DFT results

compound; symmetry; functional; VB1–VB2 splitting [eV]
C16H19OP; Pc; r2SCAN+rVV10; 0.00
Cu2 Nb8 O21; C2/m; r²SCAN; 0.00